DFT results

Calculations on the Σ11 (113) symmetric tilt grain boundary about the [1-10] axis in fluorite CoSi2, with S substituting for Co (1.07 solute atoms per nm²) with RPBE (remark: not checked against measurements) yield a segregation energy from the same sort of site in bulk CoSi2 (negative if bound) at the most stable site of -0.72 eV.